r2SCAN with HSE06 band edges predicts that antimony replacing germanium in clinopyroxene MgGeO3 has a transition level ε(0/-) measured from the VBM of 3.57 eV and a transition level ε(0/-) measured down from the CBM of 1.02 eV.